Calculated properties

- β-Si3N4(0001) surface with 6.0 NH2/nm² and 6.0 NH/nm², reaction Al-N-H* + SiH2I2 → Al-N-SiH2I* + HI (next cycle's ligand exchange; following N-H* + AlMe3 → N-AlMe2* + CH4 and then N-AlMe2* + NH3 → N-AlMe(NH2)* + CH4 and then N-AlMe(NH2)* + NH3 → N-Al(NH2)2* + CH4; the grafted Al is bonded to one N and two NH2 of the surface), 1.50 nm² supercell: r2SCAN+rVV10 ε_HOMO of the starting slab relative to the vacuum level -4.43 eV, lowest unoccupied eigenvalue of the slab prior to the step (E_vac = 0) -0.80 eV, highest occupied level of the slab relative to the vacuum level after the reaction and removal of any gaseous product -5.07 eV, lowest unoccupied energy level of the product slab with respect to vacuum, without any gaseous by-product -1.17 eV
- (101) face of α-cristobalite (SiO2) bearing 4.9 single silanols (≡Si–OH) per square nanometre, reaction O-H* + O-AlMe(OiPr)* → (O)2Al(OiPr)* + CH4 (later ligand exchange; following O-H* + AlMe2(OiPr) → O-AlMe(OiPr)* + CH4; the grafted Al is bonded to one O and one OH of the surface), 1.63 nm² supercell: r2SCAN+rVV10 ε_HOMO of the starting slab relative to the vacuum level -6.75 eV, lowest unoccupied eigenvalue of the slab prior to the step (E_vac = 0) -1.47 eV, change in the supercell dipole moment along the outward surface normal from the pre-reaction surface to the TS 0.36 e Å
- bare hexagonal La2O3(0001), etch step Cl2(g) → Cl (on 1 La) + Cl (on 2 La and 1 O) (Cl2 breaking its Cl-Cl bond), 1.20 nm² cell: r2SCAN+rVV10 position of the slab's highest filled level prior to reaction, with the vacuum level set to zero -5.80 eV, vacuum-referenced lowest unoccupied eigenvalue of the slab prior to the step -1.34 eV
- InGaZnO4 (amorphous, OH coverage 6.9 nm⁻²), reaction O-H* + Sn(OMe)4 → O-Sn(OMe)3* + MeOH (first ligand exchange), 1.16 nm² supercell: r2SCAN+rVV10 (remark: one patch of a glass that a learned potential made) ε_HOMO of the starting slab relative to the vacuum level -5.87 eV, lowest unoccupied eigenvalue of the slab prior to the step (E_vac = 0) -4.00 eV, change in the supercell dipole moment along the outward surface normal from the pre-reaction surface to the TS -0.16 e Å
- hydroxylated α-Al2O3 (0001) with a bridging OH density of 15.3 nm⁻², reaction O-H* + SiMe4 → O-SiMe3* + CH4 (first ligand exchange), 1.37 nm² supercell: r2SCAN+rVV10 ε_HOMO of the starting slab relative to the vacuum level -5.57 eV, lowest unoccupied eigenvalue of the slab prior to the step (E_vac = 0) -0.60 eV, highest occupied level of the slab relative to the vacuum level after the reaction and removal of any gaseous product -4.54 eV, lowest unoccupied energy level of the product slab with respect to vacuum, without any gaseous by-product -0.58 eV
- hydroxylated monoclinic ZrO2(-111) carrying 2.3 on-top (terminal) OH, 2.3 bridging OH and 2.3 H2O per square nanometre, etch step HF(g) → F (on 1 Zr) + H (on 1 O) (HF splitting its H-F bond, starting over Zr and O), 1.33 nm² surface cell: r2SCAN+rVV10 position of the slab's highest filled level prior to reaction, with the vacuum level set to zero -6.65 eV, vacuum-referenced lowest unoccupied eigenvalue of the slab prior to the step -2.17 eV, Δμz per cell (TS − initial surface, z pointing out of the surface) -0.23 e Å
- otherwise adsorbate-free AlN(10-10), reaction B(C2H5)3(g) + NH2* → NH(B(C2H5)2)* + C2H6(g) (exchange with a surface group; the two bonds swap partners) at a surface Al atom, with H bound to one N next to the site, in a cell of 1.23 nm²: r2SCAN+rVV10 (remark: its k-points omit Γ, so the gap may be too wide) ε_HOMO of the starting slab relative to the vacuum level -5.49 eV, lowest unoccupied eigenvalue of the slab prior to the step (E_vac = 0) -2.35 eV, highest occupied level of the slab relative to the vacuum level after the reaction and removal of any gaseous product -5.49 eV
- hydroxylated monoclinic HfO2(-111), with 2.3 terminal OH and 2.3 bridging OH per nm², reaction O-H* + BCl3 → O-BCl2* + HCl (first ligand exchange), 1.31 nm² cell: r2SCAN+rVV10 ε_HOMO of the starting slab relative to the vacuum level -7.02 eV, lowest unoccupied eigenvalue of the slab prior to the step (E_vac = 0) -2.18 eV, highest occupied level of the slab relative to the vacuum level after the reaction and removal of any gaseous product -7.27 eV, lowest unoccupied energy level of the product slab with respect to vacuum, without any gaseous by-product -2.46 eV